Q: What does GGA-PBE give for Na2BiSbO6 [R3, no. 146]?
A: The bulk modulus K is 64 GPa.

Task: estimate the PET-OMAD-S (machine-learned potential) result for a Ge-for-P substitution (next to 4 Ga) in ordered Ga0.75Al0.25P [Amm2, no. 38] (1 in 16).
Answer: ΔE_sub 1.5 eV

Task: estimate the PET-OMat-S (machine-learned potential) result for Zr3Si3N8 [R3].
Answer: E_form -1.2 eV atom⁻¹

Task: estimate the r²SCAN result for a Si-for-Ga substitution in SrGaAl2As [P3m1, no. 156] (1 in 6).
Answer: density of electronic states g(E) within roughly 0.4 eV on either side of the Fermi level 0.210 states/eV per atom

Task: estimate the r²SCAN result for the (010) surface plane of GeSi3C [Cm, no. 8] (5.3 Å film).
Answer: computed band-gap energy 0.0 eV

Task: estimate the GGA-PBE result for the (11-20) surface plane of CuPt-ordered GaP0.5As0.5 (6.0 Å film).
Answer: surface energy σ 0.7 J m-2

Task: estimate the GGA-PBE result for the (11-20) surface of MgCd2O3 [P3m1] (7.0 Å film).
Answer: ionisation energy 5.6 eV

Task: estimate the PET-OMAD-S (machine-learned potential) result for a S-for-P substitution (site 1 of 2) in zinc phosphide [Ia-3, no. 206] (1 in 16).
Answer: ΔE_sub -0.8 eV